DFT results

crystal & system & functional & remark & vertical CTL (0 → -1) referenced to the VBM of a-InGa$_{3}$Zn$_{2}$O$_{8}$ [eV] & relaxation energy after the vertical transition from charge 0 to -1 [eV] & vertical CTL (-1 → 0) referenced to the VBM of a-InGa$_{3}$Zn$_{2}$O$_{8}$ [eV] & relaxation energy after the vertical transition from charge -1 to 0 [eV] & mass-weighted displacement ΔQ between charge states 0 and -1 [amu^½ Å] \\
\hline
N-on-O substitutional defect near the amorphous HfO$_{2}$/amorphous InGa$_{3}$Zn$_{2}$O$_{8}$ heterointerface & 1.5 Å from interface 1 in a-InGa$_{3}$Zn$_{2}$O$_{8}$, coordinated by 2 Ga and 1 Hf & HSE06 & one site in one model; a metastable level; the glass itself may hold the carrier; this method missed its lab check; includes rebonding & 3.45 & 1.44 & 0.71 & 1.30 & 8.1 \\